{"formula": "Si(111) with a full layer of H, one on each top Si atom", "case": "etch step Br2(g) → Br (on a further H) + Br (on a further Si), with the surface's Si-Si and Si-H parted, which frees HBr (the first reaction of Br2 near the Si-Si back bond of (*Si)2SiBr2; once the site has reacted with 1 HBr), A = 1.15 nm² per surface cell", "xc": "r2SCAN+rVV10", "r‡(Br-Br), bond cleaved in the reaction [Å]": 2.69, "lower-bound estimate of the imaginary harmonic frequency at the transition state [cm-1]": 312}